Task: estimate the r2SCAN+rVV10 result for the reaction Ge-H* + MoO2Cl2 → Ge-MoO2Cl* + HCl on germanium (100) surface, 2×1 dimer reconstruction, with one hydrogen atom on each dimer atom (1.28 nm² cell).
Answer: d_Mo-Ge (new bond, product state) 2.57 angstrom